First-principles data

Compound & System & Functional & Remark & Energy of the heaped or upright form less the flat-lying form [eV] \\
\hline
cluster of 6 In atoms on the bare TiN(100) surface & unreacted with the surface & PBEsol & the same calculation in r2SCAN+rVV10 missed its lab check; a larger cell may hold a lower, longer shape & 0.18 \\
Cu_5 cluster on 1L-MoSe2 & unreacted with the surface & rev-vdW-DF2 & the same calculation in r2SCAN+rVV10 missed its lab check & 0.06 \\
cluster of 5 Cu atoms on the bare AlN(10-10) surface & unreacted with the surface & r2SCAN+rVV10 & this method missed its lab check & 0.31 \\
a 5-atom Ti cluster on Ir(111) & unreacted with the surface & RPBE & the same calculation in r2SCAN+rVV10 missed its lab check & 2.17 \\